{"formula": "mawbyite (PbFe2(AsO4)2(OH)2)", "case": "at a temperature of 300 K", "xc": "r²SCAN+U", "anharmonic linewidth/frequency (heat-capacity-weighted, %)": 3.0}
{"formula": "monoclinic K3NpO4(OH)2·2H2O", "sg": "P21/c", "case": "at a temperature of 300 K", "xc": "DFT-r2SCAN", "anharmonic linewidth/frequency (heat-capacity-weighted, %)": 4.9}
{"formula": "apatite-type Sr10(PO4)6S", "case": "at a temperature of 300 K", "xc": "DFT-r2SCAN", "anharmonic linewidth/frequency (heat-capacity-weighted, %)": 3.6}
{"formula": "cubic caesium aluminate", "sg": "Fd-3m", "case": "at a temperature of 300 K", "xc": "DFT-r2SCAN", "anharmonic linewidth/frequency (heat-capacity-weighted, %)": 4.4}
{"formula": "monoclinic Pr(SO4)(OH)", "sg": "P21/c", "case": "at a temperature of 300 K", "xc": "DFT-r2SCAN", "anharmonic linewidth/frequency (heat-capacity-weighted, %)": 2.0}
{"formula": "orthorhombic Li2B2S5", "sg": "Cmcm", "case": "at a temperature of 300 K", "xc": "DFT-r2SCAN", "anharmonic linewidth/frequency (heat-capacity-weighted, %)": 2.7}
{"formula": "gillardite (Cu3Ni(OH)6Cl2)", "case": "at a temperature of 300 K", "xc": "r²SCAN+U", "anharmonic linewidth/frequency (heat-capacity-weighted, %)": 1.6}
{"formula": "alpha-spodumene (LiAlSi2O6)", "case": "at a temperature of 300 K", "xc": "DFT-r2SCAN", "anharmonic linewidth/frequency (heat-capacity-weighted, %)": 3.8}
{"formula": "triclinic AgNi(SO4)2", "sg": "P-1", "case": "at a temperature of 300 K", "xc": "r²SCAN+U", "anharmonic linewidth/frequency (heat-capacity-weighted, %)": 4.1}
{"formula": "cubic TlPd3O4", "sg": "Fm-3m", "case": "at a temperature of 300 K", "xc": "DFT-r2SCAN", "anharmonic linewidth/frequency (heat-capacity-weighted, %)": 1.7}
{"formula": "CsNa2Be6(BO3)5", "sg": "C2", "case": "at 300 K", "xc": "DFT-r2SCAN", "anharmonic linewidth/frequency (heat-capacity-weighted, %)": 3.6}
{"formula": "alpha-sodium orthophosphate", "sg": "P-421c", "case": "at a temperature of 300 K", "xc": "DFT-r2SCAN", "anharmonic linewidth/frequency (heat-capacity-weighted, %)": 5.3}